{"formula": "amorphous In-Ga oxide (In:Ga = 2:1)", "case": "O atom (bonded to 1 In and 2 Ga; 3.31 Å from the defect) at an O vacancy holding two H (charge 0; as two H on metals; the missing O was bonded to 1 In and 2 Ga; nearest metals Ga at 1.9 Å, Ga at 2.0 Å, In at 2.5 Å, In at 3.1 Å and In at 3.3 Å)", "xc": "HSE06 on r2SCAN geometries", "remark": "such values missed their lab check; a learned potential made the glass", "C_Q (e²qQ/h) of ¹⁷O [MHz]": 5.90}
{"formula": "silanol-terminated SiO2 (α-cristobalite, (101) face) with 4.9 single ≡Si–OH sites per nm²", "case": "C atom (bonded to 3 H and Ga; one of 2 alike) of intact adsorbed GaMe2(OiPr), surface coverage 0.61 nm⁻²", "xc": "HSE06 ΔSCF on r2SCAN+rVV10 geometries", "remark": "its lab check passed, but had no case like this", "C 1s BE (vs. E_vac of the adsorbate-free surface, one-point calibration to experiment) [eV]": 289.28}